Calculated properties

orthorhombic Y$_{3}$HgSe$_{2}$ (Immm, no. 71) by Ziman's formula (on r2SCAN's electron-phonon coupling, with PBEsol's spin-orbit correction) -> temperature coefficient of the phonon-limited resistivity at room temperature (r2SCAN, with any spin-orbit correction) 0.350 % per K
tetragonal RbAu$_{3}$In$_{4}$ (P4/mmm, no. 123) by Ziman's formula (on r2SCAN's electron-phonon coupling, with PBEsol's spin-orbit correction) -> temperature coefficient of the phonon-limited resistivity at room temperature (r2SCAN, with any spin-orbit correction) 0.340 % per K
cubic MgAuIn (F$\bar{4}$3m, no. 216) by Ziman's formula (on r2SCAN's electron-phonon coupling, with PBEsol's spin-orbit correction) -> temperature coefficient of the phonon-limited resistivity at room temperature (r2SCAN, with any spin-orbit correction) 0.352 % per K
TaMo7 (C2/m), spin-orbit: if heavy by Ziman's formula (on r2SCAN's electron-phonon coupling, with PBEsol's spin-orbit correction) -> temperature coefficient of the phonon-limited resistivity at room temperature (r2SCAN, with any spin-orbit correction) 0.382 % per K
rhombohedral TlPb (R$\bar{3}$m, no. 166) by Ziman's formula (on r2SCAN's electron-phonon coupling, with PBEsol's spin-orbit correction) -> temperature coefficient of the phonon-limited resistivity at room temperature (r2SCAN, with any spin-orbit correction) 0.335 % per K
AgI2 (C2/m) by Ziman's formula (on r2SCAN's electron-phonon coupling, with PBEsol's spin-orbit correction) -> temperature coefficient of the phonon-limited resistivity at room temperature (r2SCAN, with any spin-orbit correction) 0.339 % per K
tetragonal Ta$_{2}$MoB$_{2}$ (P4/mbm, no. 127) by Ziman's formula (on r2SCAN's electron-phonon coupling, with PBEsol's spin-orbit correction) -> temperature coefficient of the phonon-limited resistivity at room temperature (r2SCAN, with any spin-orbit correction) 0.418 % per K
Nb4SnC2 (Cmcm) by Ziman's formula (on r2SCAN's electron-phonon coupling, with PBEsol's spin-orbit correction) -> temperature coefficient of the phonon-limited resistivity at room temperature (r2SCAN, with any spin-orbit correction) 0.384 % per K
NbW7 (P4/mmm) by Ziman's formula (on r2SCAN's electron-phonon coupling, with PBEsol's spin-orbit correction) -> temperature coefficient of the phonon-limited resistivity at room temperature (r2SCAN, with any spin-orbit correction) 0.372 % per K
monoclinic Ti$_{2}$TaC$_{2}$ (C2/c, no. 15) by Ziman's formula (on r2SCAN's electron-phonon coupling, with PBEsol's spin-orbit correction) -> temperature coefficient of the phonon-limited resistivity at room temperature (r2SCAN, with any spin-orbit correction) 0.463 % per K
A15 V$_{3}$Sb by Ziman's formula (on r2SCAN's electron-phonon coupling, with PBEsol's spin-orbit correction) -> temperature coefficient of the phonon-limited resistivity at room temperature (r2SCAN, with any spin-orbit correction) 0.391 % per K
K2PtAg3 (R-3m) by Ziman's formula (on r2SCAN's electron-phonon coupling, with PBEsol's spin-orbit correction) -> temperature coefficient of the phonon-limited resistivity at room temperature (r2SCAN, with any spin-orbit correction) 0.342 % per K
monoclinic Ti$_{3}$TaC (C2/m, no. 12) by Ziman's formula (on r2SCAN's electron-phonon coupling, with PBEsol's spin-orbit correction) -> temperature coefficient of the phonon-limited resistivity at room temperature (r2SCAN, with any spin-orbit correction) 0.381 % per K
monoclinic La$_{3}$As$_{2}$Te (C2/m, no. 12), spin-orbit: if heavy by Ziman's formula (on r2SCAN's electron-phonon coupling, with PBEsol's spin-orbit correction) -> temperature coefficient of the phonon-limited resistivity at room temperature (r2SCAN, with any spin-orbit correction) 0.353 % per K
tetragonal Nb$_{2}$ReB$_{2}$ (P4/mbm, no. 127) by Ziman's formula (on r2SCAN's electron-phonon coupling, with PBEsol's spin-orbit correction) -> temperature coefficient of the phonon-limited resistivity at room temperature (r2SCAN, with any spin-orbit correction) 0.422 % per K
tetragonal Ca$_{4}$CdTl$_{3}$ (I4/mmm, no. 139) by Ziman's formula (on r2SCAN's electron-phonon coupling, with PBEsol's spin-orbit correction) -> temperature coefficient of the phonon-limited resistivity at room temperature (r2SCAN, with any spin-orbit correction) 0.340 % per K
cubic HfRe (Pm$\bar{3}$m, no. 221) by Ziman's formula (on r2SCAN's electron-phonon coupling, with PBEsol's spin-orbit correction) -> temperature coefficient of the phonon-limited resistivity at room temperature (r2SCAN, with any spin-orbit correction) 0.355 % per K
cubic Zr$_{6}$ZnSn (Pm$\bar{3}$, no. 200) by Ziman's formula (on r2SCAN's electron-phonon coupling, with PBEsol's spin-orbit correction) -> temperature coefficient of the phonon-limited resistivity at room temperature (r2SCAN, with any spin-orbit correction) 0.354 % per K
Sc3SnO (P4/mbm) by Ziman's formula (on r2SCAN's electron-phonon coupling, with PBEsol's spin-orbit correction) -> temperature coefficient of the phonon-limited resistivity at room temperature (r2SCAN, with any spin-orbit correction) 0.383 % per K
tetragonal PaSc$_{3}$Pd$_{12}$ (P4/mmm, no. 123) by Ziman's formula (on r2SCAN's electron-phonon coupling, with PBEsol's spin-orbit correction) -> temperature coefficient of the phonon-limited resistivity at room temperature (r2SCAN, with any spin-orbit correction) 0.364 % per K
orthorhombic YPtIn$_{4}$ (Cmcm, no. 63) by Ziman's formula (on r2SCAN's electron-phonon coupling, with PBEsol's spin-orbit correction) -> temperature coefficient of the phonon-limited resistivity at room temperature (r2SCAN, with any spin-orbit correction) 0.343 % per K
tetragonal Ta$_{2}$ReB$_{2}$ (P4/mbm, no. 127) by Ziman's formula (on r2SCAN's electron-phonon coupling, with PBEsol's spin-orbit correction) -> temperature coefficient of the phonon-limited resistivity at room temperature (r2SCAN, with any spin-orbit correction) 0.408 % per K
hexagonal Ta$_{2}$V$_{3}$Ge (P6$_{3}$/mmc, no. 194) by Ziman's formula (on r2SCAN's electron-phonon coupling, with PBEsol's spin-orbit correction) -> temperature coefficient of the phonon-limited resistivity at room temperature (r2SCAN, with any spin-orbit correction) 0.371 % per K
Mg6Ag5Tl (P4/mmm), spin-orbit: if heavy by Ziman's formula (on r2SCAN's electron-phonon coupling, with PBEsol's spin-orbit correction) -> temperature coefficient of the phonon-limited resistivity at room temperature (r2SCAN, with any spin-orbit correction) 0.349 % per K
RbAgSn (I4/mmm) by Ziman's formula (on r2SCAN's electron-phonon coupling, with PBEsol's spin-orbit correction) -> temperature coefficient of the phonon-limited resistivity at room temperature (r2SCAN, with any spin-orbit correction) 0.339 % per K
rhombohedral Ta$_{2}$V$_{3}$Mn (R$\bar{3}$m, no. 166) by Ziman's formula (on r2SCAN's electron-phonon coupling, with PBEsol's spin-orbit correction) -> temperature coefficient of the phonon-limited resistivity at room temperature (r2SCAN, with any spin-orbit correction) 0.401 % per K
trigonal Hf$_{3}$C$_{2}$N (P$\bar{3}$m1, no. 164) by Ziman's formula (on r2SCAN's electron-phonon coupling, with PBEsol's spin-orbit correction) -> temperature coefficient of the phonon-limited resistivity at room temperature (r2SCAN, with any spin-orbit correction) 0.480 % per K
cubic Mg$_{16}$Al$_{12}$Sn (I$\bar{4}$3m, no. 217) by Ziman's formula (on r2SCAN's electron-phonon coupling, with PBEsol's spin-orbit correction) -> temperature coefficient of the phonon-limited resistivity at room temperature (r2SCAN, with any spin-orbit correction) 0.370 % per K
trigonal Sn$_{4}$SbTe$_{7}$ (P$\bar{3}$m1, no. 164) by Ziman's formula (on r2SCAN's electron-phonon coupling, with PBEsol's spin-orbit correction) -> temperature coefficient of the phonon-limited resistivity at room temperature (r2SCAN, with any spin-orbit correction) 0.340 % per K
CuSb3 (R-3m) by Ziman's formula (on r2SCAN's electron-phonon coupling, with PBEsol's spin-orbit correction) -> temperature coefficient of the phonon-limited resistivity at room temperature (r2SCAN, with any spin-orbit correction) 0.341 % per K
Hf$_{2}$AlN MAX phase by Ziman's formula (on r2SCAN's electron-phonon coupling, with PBEsol's spin-orbit correction) -> temperature coefficient of the phonon-limited resistivity at room temperature (r2SCAN, with any spin-orbit correction) 0.400 % per K
rhombohedral ordered Hf$_{0.5}$Ti$_{0.5}$C (R$\bar{3}$m, no. 166) by Ziman's formula (on r2SCAN's electron-phonon coupling, with PBEsol's spin-orbit correction) -> temperature coefficient of the phonon-limited resistivity at room temperature (r2SCAN, with any spin-orbit correction) 0.518 % per K